{"formula": "Sr2BiAlO6", "sg": "Fm-3m", "xc": "r²SCAN + spin-orbit coupling", "spin splitting ΔEVB [meV]": 0.00, "valence-band spin-splitting strength αv [eV Å]": 0.00, "conduction-band spin splitting [meV]": 0.00, "conduction-band spin-splitting constant α [eV Å]": 0.00}
{"formula": "KCaVO4", "sg": "Cmcm", "xc": "r²SCAN + spin-orbit coupling", "spin splitting ΔEVB [meV]": 0.00, "valence-band spin-splitting strength αv [eV Å]": 0.00, "conduction-band spin splitting [meV]": 0.00, "conduction-band spin-splitting constant α [eV Å]": 0.00}
{"formula": "Ba4Bi2O9", "sg": "P-1", "xc": "r²SCAN + spin-orbit coupling", "spin splitting ΔEVB [meV]": 0.00, "valence-band spin-splitting strength αv [eV Å]": 0.00, "conduction-band spin splitting [meV]": 0.00, "conduction-band spin-splitting constant α [eV Å]": 0.00}
{"formula": "K3B3O4(OH)4·2H2O", "sg": "Cmc21", "xc": "r²SCAN + spin-orbit coupling", "spin splitting ΔEVB [meV]": 1, "conduction-band spin splitting [meV]": 0.00}
{"formula": "Rb2HfCl4F2", "sg": "C2/m", "xc": "r²SCAN + spin-orbit coupling", "spin splitting ΔEVB [meV]": 0.00, "valence-band spin-splitting strength αv [eV Å]": 0.00, "conduction-band spin splitting [meV]": 0.00, "conduction-band spin-splitting constant α [eV Å]": 0.00}
{"formula": "palladium sulfate (PdSO4)", "sg": "C2/c", "xc": "r²SCAN + spin-orbit coupling", "spin splitting ΔEVB [meV]": 0.00, "valence-band spin-splitting strength αv [eV Å]": 0.00, "conduction-band spin splitting [meV]": 0.00, "conduction-band spin-splitting constant α [eV Å]": 0.00}
{"formula": "Sr2CaTi3O9", "sg": "Fmm2", "xc": "r²SCAN + spin-orbit coupling", "spin splitting ΔEVB [meV]": 0.00, "conduction-band spin splitting [meV]": 7}
{"formula": "Ac3Ga5SnO14", "sg": "P321", "xc": "r²SCAN + spin-orbit coupling", "spin splitting ΔEVB [meV]": 19, "valence-band spin-splitting strength αv [eV Å]": 0.09, "conduction-band spin splitting [meV]": 0.00}